DFT results

According to GGA-PBEsol, GaAl2N3 in I-4m2 (remark: without LO-TO splitting) has an ω_max(Γ) of 766 1/cm.
At the PET-MAD-S 1.6 (machine-learned potential) level, Zr₂SiAs in Pmn2₁, No. 31 (remark: without LO-TO splitting) shows an ω_max(Γ) of 340 1/cm.
At the LDA level, hexagonal niobium diboride (remark: without LO-TO splitting) shows an ω_max(Γ) of 828 1/cm.
At the PBE+D3(BJ) level, GaInSeTe in R3m, No. 160 (biaxial ε∥ = -3%, (0001) plane) (remark: without LO-TO splitting) shows an ω_max(Γ) of 260 1/cm.
At the AM05 level, SiGe₇ in P-43m, No. 215 (remark: without LO-TO splitting) shows an ω_max(Γ) of 381 1/cm.
According to GGA-PBEsol, magnesium tin nitride in P3m1, No. 156 (with the lattice vectors of MgGeN₂) (remark: without LO-TO splitting) has an ω_max(Γ) of 762 1/cm.
At the GGA-PBEsol level, an isolated sheet of platinum(IV) selenide (+3% equibiaxial in-plane strain) (remark: without LO-TO splitting) shows an ω_max(Γ) of 226 1/cm.
At the LDA level, CaF2-type nickel disilicide (remark: without LO-TO splitting) shows an ω_max(Γ) of 336 1/cm.
According to PET-MAD-S 1.6 (machine-learned potential), BAlN₂ in P3m1, No. 156 (remark: without LO-TO splitting) has an ω_max(Γ) of 1201 1/cm.
According to GGA-PBE, In₂PSb in P3m1, No. 156 (remark: without LO-TO splitting) has an ω_max(Γ) of 279 1/cm.
According to MACE-MPA-0 (machine-learned potential), MgAs₂O₆ in P-42₁m, No. 113 (remark: without LO-TO splitting) has an ω_max(Γ) of 839 1/cm.
At the GGA-PBE level, an isolated sheet of cadmium dichloride (remark: without LO-TO splitting) shows an ω_max(Γ) of 227 1/cm.